Simulation summary

Hf7ZrAl4 (space group Cm) | DFT (PBEsol) | isotropic aggregate V_P 4.469 km/s | transverse acoustic velocity v_T in polycrystalline form 2.591 km/s | Debye temperature derived from elastic moduli 316.1 K
Ag3Pt (space group Pm-3m, no. 221), +1% [001] uniaxial strain | HISS (remark: without LO-TO splitting) | top zone-centre optical mode 175 cm^-1
Ag2CdPbTe4 (space group I-42m) | r2SCAN meta-GGA | atomic volume 34.8 A^3/atom
D019 Co3W, -2% [0001] uniaxial strain | r2SCAN meta-GGA (remark: without LO-TO splitting) | top zone-centre optical mode 306 cm^-1